Compound & Space group & Case & Functional & Remark & Result & experiment \\
\hline
AuGe & P63/mmc & - & r²SCAN, with independent particles & - & film's extinction coefficient k at 248 nm 1.83; film's refractive index n at 248 nm 1.25 & - \\
Ba4MgSi2N6 & Fddd, No. 70 & - & HSE06 & - & calculated least direct gap 2.71 eV; calculated band gap with spin-orbit coupling 2.56 eV & - \\
YIr2O6 & P-31m, No. 162 & - & r²SCAN+DMFT at 600 K with no U on the anions, paramagnetic, from the conductivity under 0.5 eV & as a metal, which may be false & plasma energy of the conductivity under 0.5 eV by DMFT 2.46 eV & - \\
ordered Mg0.2Zn0.8Te & I-4, No. 82 & - & r²SCAN & - & formation energy -0.66 eV per atom & - \\
RuCu2Ga7 & P4/mnc & (112) surface & r²SCAN & - & surface energy 1.02 J/m² & - \\
Hf2AlSi & Amm2, No. 38 & - & the Boltzmann equation for a metal (r²SCAN, scaled by Ziman's formula, with PBEsol's spin-orbit correction) & - & phonon-limited resistivity at 77 K by Ziman's formula in r2SCAN, with any correction for spin-orbit coupling 3.18 μΩ cm & - \\
tau-MnAl & P4/mmm & - & r²SCAN & - & largest atomic moment 3.16 μB; magnetisation 0.00 T; size of the spin polarisation at Fermi level 0.00 %; lead of parallel spins over the best other order -47 meV per magnetic atom & MnAl (L1_0, P4/mmm): saturation magnetisation = 0.704 T (298 K); MnAl (τ, P4/mmm): ordered moment = 1.94 μB (for Mn) \\
Nd2Mn3FeSi4 & P-4m2, No. 115 & - & r²SCAN & - & bulk modulus 97 GPa & - \\